DFT results

crystal  space group  system  theory  remark  formation energy E_f [eV]
Cd₇S₅Te₂  R3m, No. 160  V_S⁰ (site 2 of 5), 42-atom cell, from the pure elements  r²SCAN+rVV10  doubtful: it includes the strain energy of another functional's geometry  2.53
Cu₂ZnSnS₄  I4̄, No. 82  V_Zn⁰, 32-atom cell, from the pure elements  SevenNet-l3i5 (machine-learned potential)  -  2.08
In₂Ga₄SeS₅  -  V_S⁰ (site 1 of 5) in a sheet, 36-atom cell, from the pure elements  DFT (r2SCAN)  -  3.53
In₃Al₃N₄P₂  P3m1, No. 156  V_In⁰ (site 2 of 3), 36-atom cell, from the pure elements  rSCAN  doubtful: it includes the strain energy of another functional's geometry  -0.20
ordered In₀.₅Al₀.₅P  P4̄m2, No. 115  V_P⁰, 32-atom cell, from the pure elements  DFT (PBEsol)  -  3.31
C15 ZrV₂  Fd3̄m, No. 227  Zr_V⁰, 24-atom cell, V-rich  AM05  doubtful: it includes the strain energy of another functional's geometry  0.15
wurtzite MgTe  P63mc  neutral Te vacancy, 36-atom cell, Te-rich  DFT-LDA  doubtful: it includes the strain energy of another functional's geometry  3.55
W3MoSe6Te2  P-6m2  neutral Mo-on-Te antisite, 36-atom cell, from the pure elements  rev-vdW-DF2  -  3.60
MoNbTe₄  P6̄m2, No. 187  Te_Mo⁰, 24-atom cell, from the pure elements  MACE-MPA-0 (machine-learned potential)  doubtful: it includes the strain energy of another functional's geometry  3.10
ordered Sc₀.₅Al₀.₅N  P4/mmm, No. 123  V_N⁰ (next to 4 Al and 2 Sc), 64-atom cell, from the pure elements  r²SCAN+rVV10  -  4.09
LiBeAs  P4/nmm, No. 129  Hᵢ⁰, 48-atom cell, from the pure elements  DFT-LDA  doubtful: it includes the strain energy of another functional's geometry  1.32
Al₃P₂As  P3m1, No. 156  Al_P⁰ (site 2 of 2), under -1.2% of biaxial strain in the (0001) plane ({111} on the underlying cubic axes), 24-atom cell, from the pure elements  rSCAN  doubtful: it includes the strain energy of another functional's geometry  4.35
ScVS2Se2  P3m1  neutral S-on-Se antisite (next to 3 Sc), 24-atom cell, from the pure elements  PBE+D3(BJ)  -  -0.02
RuIr₂Si₆  P3̄m1, No. 164  V_Ir⁰, 36-atom cell, from the pure elements  DFT-LDA  doubtful: it includes the strain energy of another functional's geometry  2.70
In₅AlN₆  P3m1, No. 156  Liᵢ⁰, 36-atom cell, from the pure elements  DFT (PBE)  doubtful  0.28
ordered Ge₁.₅Si₁.₅N₄  P6̄, No. 174  Nᵢ⁰, 28-atom cell, from the pure elements  PBE+D3(BJ)  doubtful: it includes the strain energy of another functional's geometry  4.73
Pb₄S₂SeTe  P2/m, No. 10  V_Pb⁰ (next to 3 S, 1 Se and 2 Te), 32-atom cell, from the pure elements  PET-OMAD-S (machine-learned potential)  -  1.57
TlInTe₅  I4̄, No. 82  Hᵢ⁰, 28-atom cell, from the pure elements  MACE-MPA-0 (machine-learned potential)  -  0.40
GeS  R3m, No. 160  V_S⁰, 32-atom cell, S-rich  DFT (PBEsol)  doubtful  1.99
Mg₂TiGeO₆  R3, No. 146  Ge_Mg⁰ (site 2 of 2), 40-atom cell, from the pure elements  DFT (PBEsol)  -  4.63
InGa₅PAs₅  P3m1, No. 156  Cuᵢ⁰, 36-atom cell, from the pure elements  DFT (PBEsol)  doubtful  1.61
ordered MoS₁.₂₅Se₀.₇₅  P3m1, No. 156  V_Se⁰ (site 2 of 3), 36-atom cell, from the pure elements  DFT-LDA  doubtful: it includes the strain energy of another functional's geometry  2.81
CoAs2  P-1  neutral As-on-Co antisite, 36-atom cell, Co-rich  SevenNet-l3i5 (machine-learned potential)  -  2.31
B1 ZrN  -  V_N⁰, 54-atom cell, N-rich  DFT-LDA  doubtful: it includes the strain energy of another functional's geometry  4.45
ordered AlAs₀.₇₅Sb₀.₂₅  P3m1, No. 156  V_As⁰ (site 3 of 3), 32-atom cell, from the pure elements  DFT (PBE)  doubtful: it includes the strain energy of another functional's geometry  3.21
ZrGe₃Si₂N₈  R3̄m, No. 166  V_Si⁰, 28-atom cell, from the pure elements  DFT (PBEsol)  -  9.95
LaYCu₂Sb₄  P4mm, No. 99  V_La⁰, 32-atom cell, from the pure elements  DFT (r2SCAN)  doubtful: it includes the strain energy of another functional's geometry  4.16
defect chalcopyrite ZnGa2S4  I-4  neutral Zn vacancy, 35-atom cell, from the pure elements  DFT (PBEsol)  -  4.05
Sr₂MgB₂S₆  C2/m, No. 12  V_S⁰ (3-fold site), 33-atom cell, from the pure elements  DFT (PBE)  doubtful: it includes the strain energy of another functional's geometry  3.46
ordered Si₀.₅Ge₀.₅  Pmma, No. 51  V_Si⁰, 32-atom cell, Si-rich  PW91  doubtful: it includes the strain energy of another functional's geometry  2.87
L12 Pt₃Ni  -  Ni_Pt⁰, 32-atom cell, Pt-rich  SevenNet-l3i5 (machine-learned potential)  -  0.39
KLiTa₂O₆  Pmm2, No. 25  Hᵢ⁰, 30-atom cell, from the pure elements  DFT (r2SCAN)  doubtful: it includes the strain energy of another functional's geometry  0.93